DFT results

r2SCAN+rVV10, with faces that a learned potential relaxed and DFT didn't predicts that PtSe in #84 (face: (0 0 1)) has a formation energy of a 5 nm particle, from slabs that a learned potential relaxed and DFT didn't of -0.159 eV per atom. r2SCAN+rVV10, averaged at 300 K gives C3A in #166 a mean hole mass of 2.14 mₑ. vdW-DF3-opt2 gives cubic GeTe in Fm-3m a calculated band gap of 0.32 eV. When GeTe (amorphous) is measured, the optical gap is 0.52 eV (298 K, photon energy where absorption coefficient is 100 cm-1). r2SCAN predicts that a (20-3)-oriented VSc7La8O24 surface in #2 has a surface energy of 1.24 J/m². r2SCAN predicts that ZnTiN2 in Pna21 has an energy of the cheapest swap of two unlike atoms of 0.76 eV. r2SCAN gives Hf3N in R-3c an elongation of the equilibrium shape of 1.09, a flatness of the equilibrium shape of 1, a mean surface energy of the equilibrium shape of 2.162 J/m², a formation energy of a 5 nm particle of -0.735 eV per atom and a sphericity of the equilibrium shape of 0.96. r2SCAN predicts that PdSi15C16 in #121 has a net moment of 0.00 μB per atom. RPBE predicts that the (10-10) surface of TiP-type HfAs in P63/mmc has an adsorption energy of whole NH3 in RPBE of -0.92 eV.